First-principles data

Calculations on a (100)-oriented monoclinic CaBiS$_{2}$Cl surface [C2/m] (6.6 Å film) with GGA-PBEsol yield an ionization potential of 5.25 eV. With GGA-PBEsol, we obtain for tetragonal RhPdBi$_{4}$ [P4/mmm] an elastic constant C33 of 143.5 GPa, an elastic constant C44 of 20.11 GPa, a Poisson's ratio (Hill average) of 0.365, a longitudinal speed of sound in a polycrystal of 3.323 km/s, a transverse speed of sound in a polycrystal of 1.532 km/s and an elastic Debye temperature of 175.8 K. Calculations on a neutral Zn vacancy (14-fold site) in MgCu2Zn10 [P-1] (26-atom cell, from the pure elements) with GGA-PBEsol yield a formation energy of 0.57 eV. With optB88-vdW, we obtain for rhombohedral Nb$_{2}$CrMo$_{3}$ [R$\bar{3}$m] (remark: doubtful: it includes the strain energy of another functional's geometry) an energy of mixing from NbCr2 and NbMo2 in the Fd-3m structure of 14.75 meV/atom. With MACE-MPA-0 (machine-learned potential), we obtain for cubic VMnRuZn [F$\bar{4}$3m] a longitudinal speed of sound in a polycrystal of 5.356 km/s, a transverse speed of sound in a polycrystal of 2.732 km/s and an elastic Debye temperature of 383.7 K. With HSE, we obtain for a (11$\bar{2}$0)-oriented rhombohedral Ti$_{3}$TaC$_{2}$N$_{2}$ surface [R$\bar{3}$m] (7.6 Å film) a theoretical band gap of 0.00 eV. With PET-OMat-S (machine-learned potential), we obtain for Rh on the Pt site in Cu3Au-type PtCu$_{3}$ (1 in 8) a substitution energy of 0.75 eV. With r²SCAN+D3(BJ), we obtain for As on the S site in orthorhombic ordered Mg$_{0.5}$Cd$_{0.5}$S$_{0.5}$Te$_{0.5}$ [I2$_{1}$2$_{1}$2$_{1}$] (1 in 8) a substitution energy of 2.72 eV. Calculations on a neutral Zr vacancy (site 3 of 3) in orthorhombic ordered Hf$_{0.25}$Zr$_{0.75}$ [Pmm2] (32-atom cell) with HSE yield a density of states within about 0.4 eV of the Fermi level of 0.664 states/eV per atom. Calculations on a (0001)-oriented trigonal Zr$_{2}$CuZn$_{6}$ surface [P$\bar{3}$m1] (11.0 Å film) with HSEsol+SOC yield a density of states within about 0.2 eV of the Fermi level of 0.657 states/eV per atom. Calculations on a neutral Mo vacancy in tetragonal Nb$_{3}$Mo [P4/mmm] (32-atom cell, Mo-rich) with rev-vdW-DF2 (remark: doubtful: it includes the strain energy of another functional's geometry) yield a formation energy of 3.14 eV. With GGA-PBEsol, we obtain for tetragonal Cs$_{2}$RhF$_{4}$Cl$_{2}$ [I4/mmm] a theoretical widest gap near the Fermi level of 1.669 eV and a theoretical gap between filled and empty levels of 0.000 eV. With r²SCAN+D3(BJ), we obtain for a sheet of SbSe2 [C2/m] (2 layers) a theoretical band gap of 1.12 eV. Calculations on a neutral Si vacancy in Au5AgSi [P4/mmm] (28-atom cell) with HSE yield a density of states within about 0.4 eV of the Fermi level of 0.238 states/eV per atom. Calculations on neutral interstitial F in cubic Rb$_{2}$OsF$_{6}$ [Fm$\bar{3}$m] (36-atom cell, from the pure elements) with r²SCAN+D3(BJ)-ATM (remark: doubtful: it includes the strain energy of another functional's geometry) yield a formation energy of -2.53 eV. Calculations on a neutral Au vacancy (site 1 of 2) in trigonal Au$_{2}$Cu$_{4}$Sn$_{5}$Bi [P3m1] (36-atom cell, from the pure elements) with HSE (remark: doubtful: it includes the strain energy of another functional's geometry) yield a formation energy of 0.97 eV.